Relaxed structures from a DFT study of these cases:
- an O vacancy with added 2 H near the interface of SiO2 on Si(001) (model 2)
- an O vacancy near the interface of SiO2 on Si(001) (model 2)

They can include metastable forms and reference structures, such as a clean host or a free molecule. Learned potentials proposed many of the starting structures, and made any amorphous part.

A periodic cell (H8O83Si167), relaxed in HSE06:
258
Lattice="12.1738 0 0 0 12.1738 0 0.0833 -0.0539 29.9199" pbc="T T T"
H 12.079 8.163 0.075
Si 9.032 6.945 0.239
Si 7.022 10.748 0.557
Si 4.089 5.252 0.69
O 7.819 7.928 0.696
Si 0.922 0.41 0.834
O 8.577 5.574 0.96
Si 10.034 3.012 1.113
O 3.864 6.799 1.094
Si 11.126 7.753 1.118
H 3.513 1.231 1.163
Si 4.9 1.757 1.246
Si 12.166 4.102 1.244
O 2.03 11.431 1.174
Si 10.9 11.645 1.286
O 2.965 9.103 1.912
Si 7.293 8.849 1.964
Si 6.137 0.052 2.231
Si 1.111 2.341 2.309
Si 8.714 4.593 2.262
Si 4.725 3.76 2.388
Si 3.521 7.656 2.439
Si 9.903 1.153 2.499
Si 12.024 6.071 2.488
Si 10.973 9.656 2.488
Si 2.496 10.567 2.477
Si 5.566 8.015 3.53
Si 6.718 4.28 3.559
Si 9.008 9.201 3.638
Si 4.338 11.502 3.629
Si 7.91 0.671 3.653
Si 2.937 3.011 3.688
Si 1.769 6.682 3.719
Si 10.248 5.466 3.845
Si 0.615 10.227 3.844
Si 11.628 1.821 3.886
Si 6.107 6.138 4.913
Si 3.657 1.171 4.985
Si 7.286 2.486 5.009
Si 4.916 9.725 5.035
Si 8.468 11.008 5.031
Si 2.367 4.842 5.06
Si 9.611 7.362 5.057
Si 0.024 12.114 5.138
Si 10.949 3.661 5.171
Si 1.195 8.434 5.181
Si 4.263 5.49 6.316
Si 1.869 0.574 6.422
Si 5.461 1.842 6.362
Si 9.09 3.044 6.439
Si 7.832 6.72 6.419
Si 11.47 7.901 6.44
Si 3.074 9.103 6.409
Si 6.681 10.375 6.416
Si 10.309 11.557 6.412
Si 0.591 4.279 6.495
Si 6.074 0.026 7.747
Si 4.848 3.672 7.725
Si 3.651 7.284 7.748
Si 9.719 1.208 7.776
Si 1.22 2.405 7.778
Si 8.477 4.887 7.77
Si 12.112 6.103 7.818
Si 7.256 8.551 7.779
Si 10.9 9.745 7.783
Si 2.449 10.927 7.773
Si 7.903 0.592 9.119
Si 11.561 1.795 9.139
Si 3.027 3.056 9.122
Si 6.662 4.261 9.121
Si 1.797 6.738 9.116
Si 5.436 7.935 9.128
Si 9.081 9.142 9.141
Si 0.578 10.356 9.107
Si 4.26 11.583 9.108
Si 10.293 5.48 9.16
Si 3.626 1.206 10.476
Si 7.264 2.401 10.457
Si 10.921 3.628 10.474
Si 2.39 4.901 10.455
Si 6.074 6.115 10.46
Si 9.697 7.334 10.497
Si 1.172 8.562 10.489
Si 4.846 9.779 10.481
Si 8.514 10.968 10.517
Si 12.164 12.142 10.528
Si 5.449 1.78 11.827
Si 9.09 2.976 11.804
Si 0.555 4.312 11.819
Si 4.239 5.503 11.779
Si 7.878 6.735 11.844
Si 2.988 9.237 11.817
Si 6.671 10.381 11.843
Si 1.828 0.589 11.88
Si 11.509 7.965 11.863
Si 10.35 11.519 11.919
Si 3.61 7.378 13.048
Si 1.216 2.481 13.124
Si 4.849 3.644 13.098
Si 8.448 4.822 13.082
Si 9.703 1.183 13.225
Si 12.033 6.122 13.19
Si 7.321 8.603 13.207
Si 2.414 10.964 13.349
Si 6.012 12.145 13.257
Si 10.953 9.715 13.372
Si 1.784 6.793 14.359
Si 5.415 7.99 14.405
Si 11.581 1.894 14.469
Si 3.062 3.056 14.459
Si 6.66 4.214 14.453
Si 10.149 5.466 14.518
Si 7.856 0.542 14.581
Si 9.089 9.146 14.736
Si 0.604 10.376 14.795
Si 4.259 11.517 14.757
Si 2.489 4.998 15.627
Si 6.076 6.143 15.63
Si 7.385 2.453 15.842
Si 10.962 3.707 15.837
Si 3.655 1.325 15.936
Si 9.048 7.052 15.906
Si 12.168 0.22 15.986
H 11.194 7.113 15.958
Si 1.451 8.457 16.012
Si 4.977 9.596 16.095
Si 8.512 11.022 16.121
O 7.49 6.654 16.304
Si 0.587 4.743 16.963
Si 4.136 6.036 16.962
Si 12.152 7.037 17.112
Si 10.122 0.3 17.182
Si 5.552 1.994 17.185
Si 9.35 2.609 17.173
Si 1.76 1.105 17.311
H 9.588 7.056 17.267
Si 3.405 8.29 17.298
Si 6.833 10 17.524
O 5.307 3.354 18.037
H 2.123 0.071 18.309
O 5.959 0.861 18.268
Si 1.45 3.217 18.488
O 11.451 7.463 18.521
Si 4.307 4.461 18.648
O 9.12 3.305 18.66
O 10.587 9.965 18.686
O 3.106 8.52 18.905
O 2.906 3.73 19.016
Si 5.995 11.601 18.996
Si 10.656 11.506 19.213
Si 7.426 8.456 19.344
O 8.998 8.004 19.409
Si 10.536 8.497 19.352
O 6.444 7.152 19.489
O 4.515 11.304 19.592
O 0.53 3.071 19.805
O 12.141 11.814 19.807
O 4.972 5.004 20.012
Si 8.966 3.077 20.256
O 6.979 11.649 20.279
O 9.608 11.747 20.429
O 8.074 1.77 20.521
Si 3.059 8.308 20.512
Si 5.532 6.391 20.609
H 7.177 9.248 20.564
O 2.389 0.023 20.815
O 11.221 8.67 20.796
O 10.394 2.775 20.924
Si 8.221 0.224 20.963
O 8.296 4.347 21.002
O 4.257 7.32 20.986
O 1.6 7.78 20.97
Si 3.692 11.248 20.976
Si 0.81 -0.024 21.153
Si 11.97 2.791 21.202
O 3.253 9.725 21.243
Si 0.148 7.892 21.683
O 0.307 1.375 21.766
O 11.738 6.397 21.824
O 6.43 5.963 21.892
O 4.599 11.701 22.223
O 0.099 3.883 22.327
Si 7.386 4.715 22.299
O 0.615 11.021 22.259
H 8.169 0.072 22.417
O 6.566 3.383 22.729
Si 12.006 5.319 22.982
O 0.179 8.654 23.117
Si 12.237 10.219 23.525
O 8.266 5.14 23.593
Si 4.629 -0.017 23.767
O 4.988 1.548 23.769
O 1.149 5.802 23.756
O 10.717 10.712 23.793
O 10.808 5.334 24.046
Si 6.124 2.628 24.091
O 3.176 11.89 24.42
Si 9.441 4.77 24.647
O 5.741 11.375 24.621
O 7.369 1.87 24.811
O 9.612 3.163 24.781
O 0.981 10.505 24.832
O 8.224 10.61 24.8
O 3.234 5.201 25.028
O 5.598 6.346 24.957
O 6.334 8.862 24.978
Si 9.743 11.075 25.032
O 5.493 3.733 25.072
O 9.676 0.518 25.224
Si 1.656 5.403 25.22
Si 6.742 10.373 25.367
Si 8.861 1.902 25.451
Si 4.746 5.082 25.497
Si 2.388 10.978 25.485
O 0.97 3.985 25.641
Si 6.035 7.584 25.896
O 3.289 9.704 25.905
O 9.181 5.445 26.098
O 1.294 6.617 26.23
O 10.33 10.177 26.236
O 2.897 2.456 26.585
Si 1.367 2.916 26.799
O 7.352 7.216 26.752
O 0.438 1.566 26.854
O 4.835 7.897 26.929
O 2.13 11.769 26.866
O 8.765 2.195 27.033
O 6.667 10.54 26.994
O 4.742 5.144 27.112
H 3.613 2.639 27.198
Si 8.259 6.005 27.304
Si 3.721 8.991 27.299
O 12.023 8.505 27.52
Si 1.091 7.431 27.615
Si 11.132 9.875 27.591
Si 0.899 0.233 27.685
O 7.296 4.791 27.796
O 12.01 11.208 27.872
O 2.424 8.293 27.958
O 5.405 2.907 28.108
O 1.136 3.7 28.176
Si 5.756 4.495 28.169
O 5.48 0.281 28.291
O 4.422 10.037 28.329
Si 5.828 10.86 28.372
O 9.283 0.153 28.534
Si 8.859 1.713 28.555
O 9.122 6.582 28.552
O 0.904 6.285 28.759
O 10.005 9.792 28.775
Si 5.841 1.661 29.061
O 1.273 0.728 29.183
O 7.434 1.802 29.301
Si 1.287 4.795 29.329
O 9.839 2.656 29.425
O 5.456 5.122 29.616
Si 9.391 11.089 29.608
O 2.848 4.734 29.803

A periodic cell (H8O83Si167), relaxed in HSE06:
258
Lattice="12.1738 0 0 0 12.1738 0 0.0833 -0.0539 29.9199" pbc="T T T"
H 12.101 8.163 0.075
Si 9.05 6.946 0.23
Si 7.029 10.746 0.555
Si 4.107 5.253 0.689
O 7.836 7.926 0.694
Si 0.931 0.406 0.839
O 8.599 5.571 0.949
Si 10.048 3.01 1.109
O 3.884 6.801 1.091
Si 11.144 7.752 1.114
H 3.524 1.231 1.169
Si 4.912 1.756 1.248
Si 0.007 4.102 1.244
O 2.043 11.43 1.176
Si 10.91 11.64 1.287
O 2.982 9.103 1.909
Si 7.308 8.847 1.961
Si 6.149 0.049 2.231
Si 1.124 2.34 2.308
Si 8.73 4.594 2.254
Si 4.738 3.76 2.385
Si 3.539 7.657 2.436
Si 9.916 1.151 2.497
Si 12.041 6.072 2.486
Si 10.988 9.652 2.488
Si 2.511 10.565 2.478
Si 5.583 8.014 3.527
Si 6.734 4.279 3.551
Si 9.024 9.196 3.637
Si 4.352 11.499 3.629
Si 7.925 0.667 3.65
Si 2.951 3.01 3.685
Si 1.787 6.683 3.715
Si 10.264 5.466 3.84
Si 0.63 10.225 3.844
Si 11.639 1.821 3.883
Si 6.126 6.136 4.907
Si 3.671 1.17 4.979
Si 7.301 2.484 5.001
Si 4.934 9.723 5.034
Si 8.484 11.002 5.03
Si 2.385 4.843 5.054
Si 9.63 7.359 5.057
Si 0.037 12.114 5.133
Si 10.965 3.662 5.167
Si 1.215 8.433 5.181
Si 4.284 5.487 6.308
Si 1.882 0.575 6.414
Si 5.477 1.838 6.354
Si 9.104 3.043 6.431
Si 7.849 6.715 6.415
Si 11.492 7.896 6.441
Si 3.095 9.103 6.411
Si 6.698 10.371 6.416
Si 10.327 11.55 6.41
Si 0.61 4.282 6.488
Si 6.086 0.025 7.743
Si 4.873 3.669 7.715
Si 3.672 7.277 7.745
Si 9.731 1.206 7.763
Si 1.243 2.41 7.768
Si 8.493 4.882 7.768
Si 12.134 6.098 7.819
Si 7.274 8.543 7.776
Si 10.929 9.739 7.784
Si 2.466 10.934 7.768
Si 7.914 0.599 9.11
Si 11.578 1.794 9.113
Si 3.057 3.055 9.111
Si 6.678 4.256 9.122
Si 1.825 6.726 9.118
Si 5.456 7.925 9.127
Si 9.102 9.137 9.131
Si 0.61 10.347 9.112
Si 4.269 11.593 9.108
Si 10.311 5.471 9.155
Si 12.191 -0.02 10.502
Si 3.657 1.226 10.485
Si 7.282 2.401 10.464
Si 10.937 3.611 10.462
Si 2.43 4.888 10.454
Si 6.086 6.104 10.467
Si 9.716 7.327 10.486
Si 1.213 8.547 10.497
Si 4.843 9.773 10.46
Si 8.525 10.97 10.492
Si 9.112 2.971 11.81
Si 0.589 4.269 11.787
Si 4.262 5.495 11.811
Si 7.897 6.733 11.836
Si 11.534 7.952 11.845
Si 3.031 9.201 11.848
Si 6.66 10.399 11.795
Si 1.85 0.595 11.864
Si 5.474 1.807 11.859
Si 10.368 11.538 11.873
Si 1.24 2.465 13.139
Si 8.495 4.831 13.086
Si 12.098 6.085 13.129
Si 3.659 7.348 13.126
Si 7.293 8.623 13.142
Si 9.724 1.169 13.227
Si 4.897 3.671 13.169
Si 6.026 12.139 13.245
Si 10.981 9.743 13.302
Si 2.432 10.969 13.316
Si 1.783 6.734 14.372
Si 11.603 1.86 14.487
Si 3.08 3.051 14.492
Si 6.738 4.271 14.518
Si 10.255 5.434 14.472
Si 5.492 7.972 14.476
Si 7.866 0.526 14.576
Si 9.062 9.208 14.587
Si 0.623 10.364 14.734
Si 4.263 11.508 14.731
Si 2.539 4.99 15.684
Si 9.323 7.169 15.733
Si 7.411 2.442 15.833
Si 6.332 6.22 15.775
Si 3.668 1.289 15.945
Si 10.98 3.671 15.851
Si 1.189 8.362 15.949
Si 12.161 0.154 15.993
Si 4.854 9.571 16.096
Si 8.475 10.981 16.116
O 7.836 6.707 16.385
H 10.845 9.551 16.803
Si 11.185 8.092 16.92
Si 0.671 4.487 17.016
Si 4.225 6.034 17.007
Si 10.11 0.241 17.216
Si 5.577 1.986 17.174
Si 9.355 2.579 17.189
Si 1.812 0.87 17.338
Si 3.22 8.216 17.287
Si 6.743 9.961 17.521
H 0.276 5.684 17.814
O 5.357 3.356 18.023
H 2.199 11.89 18.186
O 6.004 0.857 18.251
Si 1.508 2.941 18.507
O 11.213 7.763 18.534
O 9.098 3.313 18.655
Si 4.294 4.389 18.668
O 3.008 8.494 18.896
O 2.944 3.552 18.995
Si 6.019 11.609 19.001
O 10.039 10.059 19.132
Si 7.231 8.407 19.364
Si 10.529 11.58 19.358
O 6.229 7.116 19.475
O 8.769 7.868 19.531
Si 10.243 8.529 19.575
O 4.541 11.362 19.624
O 0.552 2.901 19.815
O 12.093 11.675 19.823
O 4.886 4.916 20.074
O 7.076 11.677 20.228
Si 8.926 3.162 20.26
Si 2.96 8.299 20.505
O 9.663 -0.025 20.604
O 7.941 1.929 20.573
Si 5.389 6.339 20.64
H 6.928 9.227 20.557
O 2.339 -0.012 20.808
O 10.364 2.856 20.917
Si 8.155 0.394 21.02
O 8.279 4.455 20.993
O 4.082 7.232 21.002
O 1.468 7.879 20.957
O 11.002 8.575 20.983
Si 3.672 11.246 20.974
Si 11.937 2.717 21.2
O 3.274 9.707 21.208
Si 0.76 12.066 21.162
Si 12.229 7.853 21.742
O 0.183 1.268 21.771
O 11.763 6.314 21.818
O 6.34 5.973 21.907
O 4.56 11.7 22.235
O 0.138 3.797 22.322
Si 7.36 4.766 22.304
O 0.626 10.925 22.269
H 7.989 0.215 22.463
O 6.587 3.409 22.753
Si 12.027 5.234 22.973
O 0.128 8.591 23.191
O 8.259 5.204 23.585
Si 12.226 10.171 23.557
O 1.16 5.743 23.748
Si 4.612 -0.007 23.773
O 4.981 1.557 23.75
O 10.718 10.709 23.808
O 10.82 5.27 24.027
Si 6.118 2.633 24.094
O 3.164 11.904 24.438
Si 9.427 4.777 24.628
O 5.729 11.381 24.619
O 7.338 1.851 24.831
O 9.552 3.166 24.759
O 0.984 10.479 24.849
O 8.215 10.614 24.797
O 5.602 6.344 24.964
O 6.326 8.866 24.975
Si 9.733 11.078 25.037
O 5.483 3.73 25.082
O 3.236 5.204 25.054
O 9.663 0.521 25.222
Si 1.654 5.386 25.226
Si 6.731 10.378 25.363
Si 8.836 1.899 25.452
Si 4.749 5.084 25.511
Si 2.389 10.97 25.494
O 0.975 3.969 25.658
Si 6.04 7.587 25.897
O 3.308 9.704 25.902
O 9.193 5.457 26.083
O 1.273 6.613 26.216
O 10.316 10.182 26.246
O 2.904 2.433 26.599
O 7.364 7.225 26.745
Si 1.375 2.9 26.812
O 0.442 1.554 26.861
O 4.844 7.896 26.936
O 2.128 11.749 26.88
O 8.768 2.195 27.035
O 6.66 10.543 26.991
O 4.754 5.146 27.125
H 3.62 2.633 27.206
Si 8.273 6.013 27.294
Si 3.727 8.988 27.299
O 12.017 8.499 27.516
Si 1.087 7.426 27.604
Si 11.127 9.87 27.594
Si 0.899 0.22 27.694
O 7.313 4.797 27.789
O 2.422 8.288 27.941
O 12.007 11.2 27.88
O 5.427 2.908 28.11
O 1.152 3.684 28.189
Si 5.777 4.496 28.173
O 5.483 0.281 28.296
O 4.422 10.034 28.334
Si 5.827 10.859 28.373
O 9.295 0.149 28.533
O 9.137 6.588 28.542
Si 8.87 1.709 28.555
O 0.912 6.277 28.748
O 10.005 9.785 28.782
Si 5.853 1.66 29.065
O 1.277 0.721 29.188
O 7.446 1.792 29.307
Si 1.302 4.793 29.329
O 9.851 2.654 29.422
O 5.48 5.121 29.622
Si 9.397 11.088 29.611
O 2.865 4.742 29.798

A periodic cell (H8O83Si167, charge -1, net moment 1 μB), relaxed in HSE06:
258
Lattice="12.1738 0 0 0 12.1738 0 0.0833 -0.0539 29.9199" pbc="T T T"
H 12.078 8.16 0.067
Si 9.037 6.94 0.232
Si 7.033 10.743 0.558
Si 4.099 5.243 0.678
O 7.821 7.918 0.689
Si 0.925 0.406 0.838
O 8.586 5.563 0.946
H 3.519 1.222 1.145
Si 10.044 3.007 1.109
O 3.872 6.791 1.078
Si 11.13 7.747 1.113
Si 4.906 1.748 1.236
Si 0.002 4.097 1.241
O 2.034 11.424 1.159
Si 10.906 11.638 1.285
O 2.969 9.092 1.89
Si 7.3 8.839 1.962
Si 6.142 0.045 2.225
Si 1.118 2.336 2.307
Si 8.723 4.587 2.253
Si 4.732 3.751 2.375
Si 3.528 7.648 2.425
Si 9.907 1.147 2.492
Si 12.032 6.067 2.482
Si 10.976 9.648 2.484
Si 2.501 10.555 2.462
Si 6.726 4.268 3.546
Si 5.571 8.004 3.519
Si 7.917 0.659 3.647
Si 9.014 9.187 3.636
Si 4.341 11.487 3.616
Si 2.946 3.002 3.678
Si 1.78 6.675 3.709
Si 10.255 5.459 3.837
Si 0.623 10.218 3.834
Si 11.631 1.815 3.879
Si 6.115 6.124 4.9
Si 3.66 1.156 4.966
Si 7.292 2.474 4.997
Si 2.377 4.834 5.048
Si 4.922 9.714 5.025
Si 8.473 10.993 5.027
Si 9.619 7.35 5.057
Si 0.027 12.105 5.125
Si 10.956 3.654 5.164
Si 1.205 8.426 5.173
Si 5.465 1.819 6.34
Si 4.274 5.474 6.304
Si 1.872 0.567 6.405
Si 9.095 3.032 6.426
Si 7.836 6.702 6.411
Si 11.484 7.887 6.436
Si 3.083 9.093 6.403
Si 6.685 10.36 6.411
Si 10.319 11.539 6.403
Si 0.604 4.269 6.484
Si 6.073 0.013 7.739
Si 4.857 3.643 7.7
Si 3.661 7.268 7.736
Si 9.723 1.194 7.757
Si 1.234 2.397 7.766
Si 8.48 4.868 7.764
Si 12.127 6.086 7.814
Si 7.256 8.53 7.77
Si 10.918 9.729 7.779
Si 2.453 10.926 7.757
Si 7.905 0.584 9.1
Si 11.568 1.78 9.112
Si 3.05 3.034 9.111
Si 6.66 4.223 9.103
Si 10.304 5.457 9.147
Si 1.818 6.715 9.113
Si 5.436 7.918 9.125
Si 9.087 9.121 9.119
Si 0.601 10.34 9.105
Si 4.252 11.582 9.101
Si 2.424 4.873 10.448
Si 6.058 6.069 10.433
Si 3.652 1.206 10.493
Si 7.279 2.382 10.461
Si 10.927 3.598 10.46
Si 9.705 7.312 10.473
Si 1.204 8.539 10.486
Si 4.819 9.771 10.462
Si 8.508 10.952 10.479
Si 12.175 12.139 10.504
Si 9.11 2.945 11.814
Si 0.585 4.254 11.78
Si 4.252 5.477 11.809
Si 7.868 6.68 11.782
Si 11.525 7.953 11.828
Si 6.644 10.391 11.785
Si 1.836 0.579 11.87
Si 5.485 1.77 11.863
Si 3.006 9.198 11.858
Si 10.345 11.514 11.862
Si 1.232 2.455 13.142
Si 8.49 4.817 13.072
Si 12.097 6.086 13.101
Si 3.64 7.337 13.126
Si 7.255 8.559 13.055
Si 9.7 1.133 13.227
Si 4.908 3.646 13.152
Si 10.925 9.715 13.295
Si 2.394 10.959 13.346
Si 6.068 12.124 13.276
Si 10.258 5.457 14.439
Si 1.753 6.755 14.373
Si 11.583 1.838 14.467
Si 3.084 3.049 14.476
Si 6.742 4.245 14.513
Si 5.484 7.967 14.454
Si 8.965 9.168 14.505
Si 7.926 0.44 14.658
Si 4.263 11.509 14.722
Si 0.537 10.39 14.76
Si 2.53 4.992 15.657
Si 6.322 6.208 15.748
Si 9.301 7.194 15.714
Si 7.456 2.429 15.833
Si 10.984 3.672 15.783
Si 3.686 1.297 15.938
Si 12.135 0.201 16.044
Si 1.118 8.392 15.954
Si 4.869 9.579 16.084
Si 8.697 10.816 16.255
O 7.827 6.68 16.363
H 9.8 9.892 16.825
Si 0.698 4.37 16.941
Si 4.211 6.045 16.976
Si 11.321 7.441 16.99
Si 5.604 2 17.153
Si 9.387 2.689 17.201
H 11.885 6 17.164
Si 10.113 0.411 17.305
Si 1.846 0.844 17.341
Si 3.199 8.231 17.251
Si 6.778 9.96 17.506
O 5.373 3.379 17.991
H 2.235 11.818 18.133
O 5.994 0.878 18.253
Si 1.536 2.914 18.491
O 9.138 3.491 18.643
Si 4.302 4.403 18.635
O 11.249 7.907 18.553
O 3.008 8.507 18.869
O 2.963 3.555 18.974
Si 6.066 11.623 18.982
O 10.099 10.207 19.17
Si 7.229 8.454 19.364
Si 10.579 11.726 19.409
O 6.285 7.117 19.488
O 8.797 7.997 19.531
Si 10.265 8.671 19.562
O 4.602 11.362 19.649
O 0.586 2.91 19.808
O 12.148 11.769 19.876
O 4.895 4.934 20.045
Si 8.965 3.245 20.232
O 7.144 11.722 20.196
O 7.976 1.999 20.479
Si 2.966 8.316 20.474
Si 5.402 6.35 20.621
H 6.891 9.247 20.571
O 9.713 0.065 20.691
O 2.405 0.045 20.85
O 10.393 2.905 20.904
O 1.478 7.89 20.942
Si 8.18 0.482 20.995
O 8.313 4.505 21.022
O 4.097 7.256 20.973
O 11.025 8.672 20.98
Si 3.711 11.256 20.979
Si 0.823 -0.026 21.203
Si 11.968 2.768 21.19
O 3.262 9.727 21.184
Si 0.062 7.916 21.721
O 0.244 1.349 21.819
O 11.732 6.389 21.825
O 6.319 5.97 21.915
O 0.158 3.876 22.292
Si 7.359 4.783 22.307
O 0.683 11.012 22.319
O 4.601 11.653 22.263
H 7.94 0.363 22.436
O 6.606 3.405 22.738
Si 12.014 5.295 22.958
O 0.167 8.646 23.176
O 8.23 5.215 23.613
Si 0.08 10.217 23.563
O 4.993 1.554 23.737
Si 4.631 -0.011 23.783
O 1.137 5.799 23.756
O 10.736 10.735 23.808
O 10.803 5.292 24.012
Si 6.123 2.638 24.077
O 3.18 11.914 24.451
Si 9.422 4.788 24.626
O 5.741 11.401 24.662
O 7.337 1.868 24.837
O 9.556 3.177 24.755
O 8.227 10.613 24.795
O 0.987 10.502 24.881
O 3.226 5.214 25.032
O 5.592 6.354 24.957
O 6.326 8.874 24.976
Si 9.743 11.088 25.031
O 5.473 3.739 25.052
O 9.66 0.531 25.224
Si 1.646 5.405 25.216
Si 8.839 1.91 25.448
Si 6.747 10.38 25.374
Si 4.739 5.089 25.49
Si 2.4 10.987 25.508
O 0.969 3.982 25.64
Si 6.037 7.591 25.892
O 3.312 9.715 25.914
O 9.202 5.458 26.09
O 1.284 6.618 26.229
O 10.324 10.19 26.24
O 2.899 2.456 26.591
O 7.362 7.223 26.735
O 0.445 1.561 26.849
Si 1.367 2.915 26.797
O 4.845 7.896 26.937
O 2.148 11.768 26.897
O 8.775 2.206 27.032
O 6.687 10.525 27.004
O 4.742 5.138 27.106
H 3.613 2.654 27.202
Si 8.269 6.011 27.289
Si 3.733 8.993 27.306
O 12.025 8.509 27.518
Si 1.093 7.434 27.613
Si 11.134 9.88 27.589
Si 0.904 0.234 27.692
O 7.302 4.796 27.772
O 12.014 11.209 27.873
O 2.429 8.296 27.952
O 5.421 2.902 28.095
O 1.131 3.701 28.171
Si 5.766 4.492 28.156
O 5.501 0.277 28.283
O 4.436 10.034 28.339
Si 5.845 10.855 28.377
O 9.288 0.153 28.529
O 9.126 6.584 28.543
Si 8.87 1.715 28.551
O 0.914 6.286 28.758
O 10.009 9.792 28.773
Si 5.853 1.658 29.054
O 1.266 0.74 29.189
O 7.445 1.807 29.298
Si 1.294 4.794 29.326
O 9.854 2.655 29.418
O 5.469 5.117 29.605
Si 9.397 11.091 29.607
O 2.86 4.727 29.784
